Simulation summary

With DFT (r2SCAN), we obtain for BaSrV2O7 (barium strontium vanadium oxide) (space group C2, monoclinic) (remark: doubtful: the cell and its end members may not have kept one structure) a formation energy referenced to the C2/m phases of Sr2V2O7 and Ba2V2O7 of -0.892 meV/atom.